DFT results

Y2Sb2TeI (P4/nmm), wavelength: 633, thickness: 10 | PBE, for the best-conducting or the mean polarisation | energy ħω_pl of the lowest plasma resonance (highest-conductivity or mean polarisation) 14.68 eV
LuGaH (Cmcm) | r2SCAN+rVV10, for the best-conducting or the mean polarisation | energy ħω_pl of the lowest plasma resonance (highest-conductivity or mean polarisation) 16.12 eV
Y2TiAl3 (R-3m) | r2SCAN, for the best-conducting or the mean polarisation (remark: above a zero of ε1 at 0.11 eV that is too damped to count) | energy ħω_pl of the lowest plasma resonance (highest-conductivity or mean polarisation) 14.36 eV
LuIr2Be2 (I4/mmm), wavelength: 633, thickness: 10 | PBEsol, for the best-conducting or the mean polarisation (remark: above a zero of ε1 at 1.11 eV that is too damped to count) | energy ħω_pl of the lowest plasma resonance (highest-conductivity or mean polarisation) 10.79 eV
LiMgGa (Pnma) | r2SCAN, for the best-conducting or the mean polarisation | energy ħω_pl of the lowest plasma resonance (highest-conductivity or mean polarisation) 12.56 eV
AcTe3S (P2_1/m) | r2SCAN+rVV10, for the best-conducting or the mean polarisation | energy ħω_pl of the lowest plasma resonance (highest-conductivity or mean polarisation) 13.13 eV
LiMgCd (I4mm) | r2SCAN, for the best-conducting or the mean polarisation | energy ħω_pl of the lowest plasma resonance (highest-conductivity or mean polarisation) 9.80 eV
Lu3Br8 (P-3m1), wavelength: 633, thickness: 10 | r2SCAN+rVV10, for the best-conducting or the mean polarisation | energy ħω_pl of the lowest plasma resonance (highest-conductivity or mean polarisation) 1.09 eV
ScAlTe (P4/nmm), wavelength: 800, thickness: 10 | PBEsol, for the best-conducting or the mean polarisation | energy ħω_pl of the lowest plasma resonance (highest-conductivity or mean polarisation) 16.47 eV
BaGe4 (I4/mmm) | r2SCAN, for the best-conducting or the mean polarisation | energy ħω_pl of the lowest plasma resonance (highest-conductivity or mean polarisation) 12.38 eV
Li2BaPt (Pmmn) | r2SCAN, for the best-conducting or the mean polarisation (remark: above a zero of ε1 at 0.39 eV that is too damped to count) | energy ħω_pl of the lowest plasma resonance (highest-conductivity or mean polarisation) 7.02 eV
LiSc2Cu3P4 (P3m1) | r2SCAN+rVV10, for the best-conducting or the mean polarisation (remark: above a zero of ε1 at 1.57 eV that is too damped to count) | energy ħω_pl of the lowest plasma resonance (highest-conductivity or mean polarisation) 18.57 eV
NiAuAl4 (I4_1/amd) | r2SCAN, for the best-conducting or the mean polarisation | energy ħω_pl of the lowest plasma resonance (highest-conductivity or mean polarisation) 16.73 eV
CaZnGa (Imm2) | r2SCAN, for the best-conducting or the mean polarisation | energy ħω_pl of the lowest plasma resonance (highest-conductivity or mean polarisation) 12.85 eV
AlB2-type NbB2 (P6/mmm) | r2SCAN, for the best-conducting or the mean polarisation | energy ħω_pl of the lowest plasma resonance (highest-conductivity or mean polarisation) 23.48 eV
Pd2Te4Se3 (R3) | r2SCAN+rVV10, for the best-conducting or the mean polarisation (remark: above a zero of ε1 at 5.95 eV that is too damped to count) | energy ħω_pl of the lowest plasma resonance (highest-conductivity or mean polarisation) 19.60 eV